Computed values

Q: What does TM give for the (0001) surface of RhZn2Ga in P63/mmc (7.9 Å film) (remark: doubtful)?
A: The density of states within about 0.2 eV of the Fermi level is 0.447 states/eV per atom.